{"formula": "amorphous InGaZnO4 (cooled at 270 K/ps)", "case": "O atom (bonded to 1 In, 2 Ga and 1 Zn at 1.82 to 2.21 Å), defect-free, quenched sample 7", "xc": "LAK on r2SCAN geometries", "remark": "such values missed their lab check; a learned potential made the glass", "quadrupole coupling C_Q of ¹⁷O [MHz]": 3.30}